DFT-r2SCAN gives the neutral Ge vacancy (V_Ge) (site 2 of 6) in Ge3Si in P-1 (32-atom cell, Si-rich) (remark: doubtful) an E_form of 2.6 eV.